Calculations on interstitial oxygen near the interface of SiO2 on Si3N4 (2.4 Å into the amorphous Si3N4 from interface 1, bonded to 2 Si at charge 0, bonded to 2 Si at charge -2) with HISS (remark: one site in one model; shallow levels aren't counted) yield an energetically favored charge state with the Fermi level at the top of the valence band of amorphous Si3N4 of 0.00 e and a stable charge state at the CBM of amorphous Si3N4 of -2 e.
Calculations on scission of CH2NC* into CHNC* and H* on the (011) face of IrSi terminated by Si (axes b < a < c) with RPBE//rev-vdW-DF2 yield an activation energy from the adsorbed reactant of 1.16 eV.